{"formula": "Amm2 BaTiO3(010)/Fm-3m LuN(100) interface", "xc": "r2SCAN+rVV10", "work of interfacial separation [J m⁻²]": 1.03, "minimum interfacial distance [Å]": 2.18, "interfacial dipole energy [eV]": -0.18}
{"formula": "P6/mmm VB2(10-11)/R-3m Bi2Te2Se(0001) interface", "xc": "r2SCAN+rVV10", "remark": "this method failed a lab check: work of separation", "work of interfacial separation [J m⁻²]": 0.55}
{"formula": "Fm-3m Al(110)/I4/mmm Bi2O2Se(103) interface", "xc": "r2SCAN+rVV10", "remark": "this method failed a lab check: work of separation", "work of interfacial separation [J m⁻²]": 1.26}
{"formula": "Cmcm TaB(001) on P63/mmc MoSe2(0001)", "xc": "r2SCAN+rVV10", "remark": "this method failed a lab check: work of separation", "work of interfacial separation [J m⁻²]": 1.08}
{"formula": "anti-CdI2-structured Ta2C(0001) with a La(001) overlayer", "xc": "r2SCAN+rVV10", "work of separation (WoS) [J m⁻²]": 2.74, "work of adhesion (lesser of the work of separation and twice the metal surface energy) [J m⁻²]": 1.68, "contact angle [°]": 0, "equilibrium interface separation deq [Å]": 2.68}
{"formula": "rock salt-structured CaO(110) with a Nb(110) overlayer", "xc": "r2SCAN+rVV10", "remark": "this method failed a lab check: a work of adhesion's change between two substrates", "work of separation (WoS) [J m⁻²]": 2.17, "work of adhesion (lesser of the work of separation and twice the metal surface energy) [J m⁻²]": 2.17, "contact angle [°]": 97}
{"formula": "Pm-3m LaZn(100) on Fm-3m CaO(100)", "xc": "r2SCAN+rVV10", "remark": "this method failed a lab check: work of separation", "work of interfacial separation [J m⁻²]": 1.00}
{"formula": "I41/a SrMoO4(001)/P-3m1 SrMg2As2(0001) interface", "xc": "r2SCAN+rVV10", "work of interfacial separation [J m⁻²]": 0.92, "minimum interfacial distance [Å]": 1.98, "interfacial dipole energy [eV]": -0.19}